| Formula | Space group | Case | Theory | Remark | Result |
|---|---|---|---|---|---|
| NaIrS2 | P-3m1 | - | vdW-DF3-opt2 | without LO-TO splitting | highest-frequency Γ mode without LO–TO splitting 338 1/cm |
| (0 0 1) FeSeS surface | P213, No. 198 | 11.0 Å film | LDA | - | conduction band minimum below the vacuum level 4.67 eV |
| Pt7Cu | Fm-3m, No. 225 | Ge incorporated on the Cu sublattice, 1 in 4 | HISS | - | density of electronic states g(E) within roughly 0.4 eV on either side of the Fermi level 0.743 states/eV per atom |
| Hf4ZrS9Se | P3m1 | neutral Hf interstitial, 60-atom cell | r²SCAN+D3(BJ) | doubtful: the moment doesn't fit the electron count, so bands are partly filled on this k-mesh | calculated maximum bandgap in the neighbourhood of the Fermi energy 0.389 eV; calculated HOMO-LUMO gap 0.000 eV |
| Au3Ag7 | C2/m | (001) surface, 14.3 Å film | r²SCAN | - | γ_surf 1.11 J m⁻² |
| Au2CuAgGe8P8 | P2 | - | r²SCAN | - | calculated E_g 0.00 eV |
| Ca2NiAgC | P4/mmm, No. 123 | - | LDA | - | density of electronic states g(E) within roughly 0.4 eV on either side of the Fermi level 0.399 states/eV per atom |
| Lu2AlNbO7 | Cm, No. 8 | neutral Lu-site vacancy, 33-atom cell | GGA-PBEsol | - | largest on-site spin moment 0.613 Bohr magnetons |
| (0 0 1) HfPo surface | Fm-3m, No. 225 | 8.9 Å film | GGA-PBEsol | - | γ_surf 0.34 J m⁻² |
| (1 1 0) HfPdAgIn surface | F-43m, No. 216 | 11.6 Å film | MGGAC | - | electron work function 4.40 eV |
| (0 1 0) TiMnSb surface | Pnma, No. 62 | 7.6 Å film | BLYP | doubtful | electron work function 3.44 eV |
| Ba6IrPt | R-3 | (11-20) surface, 11.4 Å film | TASK | - | density of electronic states g(E) within roughly 0.2 eV on either side of the Fermi level 0.827 states/eV per atom |